DFT results

At the r2SCAN+U shifted to the HSE06 gap level, monoclinic strontium lead manganese oxide Sr2PbMnO6 in #14 shows a computed onset above band gap of 0.56 eV, an onset of direct absorption at 10 per μm of 2.49 eV, a direct absorption at 589 nm of 0.60 per μm and an efficiency of an ideal solar cell 0.5 μm thick by direct absorption of 14.4 %.

At the r2SCAN shifted to the HSE06 gap level, hexagonal barium magnesium germanide BaMgGe in #194 shows a computed onset above band gap of 0.20 eV, an onset of direct absorption at 10 per μm of 0.99 eV, a direct absorption at 589 nm of 50 per μm and an efficiency of an ideal solar cell 0.5 μm thick by direct absorption of 3.0 %.

At the r2SCAN+U shifted to the HSE06 gap level, monoclinic Ag2CrO6P in #12 shows a computed onset above band gap of 0.22 eV, an onset of direct absorption at 10 per μm of 2.08 eV and an efficiency of an ideal solar cell 0.5 μm thick by direct absorption of 20.4 %.

At the r2SCAN+U shifted to the HSE06 gap level, trigonal mercury zinc cobalt fluoride HgZnCoF6 in #163 shows a computed onset above band gap of 1.21 eV, an onset of direct absorption at 10 per μm of 4.99 eV, a direct absorption at 589 nm of 0.00 per μm and an efficiency of an ideal solar cell 0.5 μm thick by direct absorption of 2.6 %.

At the r2SCAN+U+rVV10 shifted to the HSE06 gap level, tetragonal WTl2OCl5 in #107 shows a computed onset above band gap of 0.36 eV, an onset of direct absorption at 10 per μm of 3.62 eV, a direct absorption at 589 nm of 0.00 per μm and an efficiency of an ideal solar cell 0.5 μm thick by direct absorption of 5.8 %.

According to r2SCAN+rVV10 shifted to the HSE06 gap, CsCeMnTe3 in Cmcm has a computed onset above band gap of 0.09 eV, an onset of direct absorption at 10 per μm of 3.64 eV, a direct absorption at 589 nm of 0.00 per μm and an efficiency of an ideal solar cell 0.5 μm thick by direct absorption of 6.2 %.

According to r2SCAN+U shifted to the HSE06 gap, CsMo3O8 in P-3m1 has a computed onset above band gap of 0.18 eV, an onset of direct absorption at 10 per μm of 2.68 eV, a direct absorption at 589 nm of 0.00 per μm and an efficiency of an ideal solar cell 0.5 μm thick by direct absorption of 12.4 %.

At the r2SCAN+rVV10 shifted to the HSE06 gap level, trigonal potassium sodium niobium bromide KNaNbBr6 in #163 shows a computed onset above band gap of 0.19 eV, an onset of direct absorption at 10 per μm of 3.53 eV, a direct absorption at 589 nm of 0.00 per μm and an efficiency of an ideal solar cell 0.5 μm thick by direct absorption of 10.4 %.